Computed values

HSE06 predicts that a (110) thin film of ScPdSb (~9 Å thick, indexed on the ordered crystal's axes) has a theoretical direct gap Eg,dir of 0.380 eV.
LDA gives the (101) surface of CoNiSi4 (P4/mmm) (6.2 Å film) a work function φ of 5.15 eV.